crystal; symmetry; case; functional; average Ni 2p3/2 binding energy (core-hole method) [eV]; range of Ni 2p3/2 core-level binding energies across sites [eV]
neodymium nickel antimonide NdNi2Sb2; P4/nmm; element: Ni; r2SCAN, with a core hole; 852.43; 0.45